DFT results

Task: estimate the PBEsol result for tetragonal ordered Mg₀.₅Cd₀.₂₅Zn₀.₂₅Te (space group P-4m2, No. 115) (remark: doubtful: two programs disagree under PBEsol).
Answer: double refraction (ne − no) -0.048

Task: estimate the LDA result for tetragonal HfSnO₄ (space group I4₁/amd, No. 141).
Answer: volume per atom 12.5 Å^3/atom

Task: estimate the rVV10 result for trigonal ordered HfS₀.₅SeTe₀.₅ (space group P3m1, No. 156) (in the Ge₂SSe₂Te lattice).
Answer: min. optical phonon freq. at Γ (imag. as negative) 23.65 cm^-1

Task: estimate the r2SCAN result for orthorhombic ordered In₀.₂₅Al₀.₇₅P₀.₇₅As₀.₂₅ (space group Pmm2, No. 25) (+1.5% biaxial strain in (001), no Poisson relaxation).
Answer: low-frequency dielectric constant 10.6